Computed values

compound & system & functional & remark & result \\
\hline
gas-phase reaction WF6 + H2O → WF5(OH) + HF & - & PBE0-D3(BJ) & not checked against measurements; the barrier from the reactants' complex may be much higher & activation enthalpy at 298 K (one step, from separated reactants) 68.0 kJ/mol; activation entropy at 298 K and 1 bar (one step, from separated reactants) -142 J/(mol K) \\
the gas-phase dissociation Ru(CO)3(tBu-dad) → Ru(CO)3 + tBu-dad & tBu-dad: 1,4-di-tert-butyl-1,4-diazabutadiene & ωB97M-V//ωB97X-D3(BJ) & not checked against measurements & bond dissociation energy at 0 K 2.44 eV \\
bare (100) face of TiN & Ti atom (bonded to 4 Cl, and to N of the surface) of intact adsorbed TiCl4, coverage 0.86 × 10¹⁴ cm⁻² & r2SCAN ΔSCF on r2SCAN+rVV10 geometries & its lab check passed, but had no case like this; its calibration, in a metal, may not carry over; less sure for a transition metal in a compound & core-level Ti 2p3/2 binding energy (from the Fermi level, calibrated to one measured line) 454.84 eV \\
L21 ScNi2Ga & - & PBEsol & not checked against measurements & squared Drude plasma energy 28.6 eV² \\